Computed values

Compound & Space group & Case & Theory & Remark & Result & expt. \\
\hline
Au6Zn8Sn & R-3 & gallium incorporated on the zinc sublattice (6-fold site), sublattice concentration 1/16 & PET-OMat-S (machine-learned potential) & - & substitution energy 0.11 eV & - \\
FeCo4 & I4/m & - & r²SCAN & - & net moment 2.10 μB/atom & Fe0.2Co0.8 (alloy): saturation moment per atom = 1.95 μB \\
K2NbCl2Br4(001) surface & C2/m & 5.9 Å thick film & TM & doubtful: it includes the strain energy of another functional's geometry & surface energy 0.11 J/m2 & - \\
LiNbO3-type MgTiO3 & R3c & gallium incorporated on the titanium sublattice, sublattice concentration 1/8 & r²SCAN & - & net spin moment of the cell 1 μB; largest spin moment on one atom 0.210 μB & - \\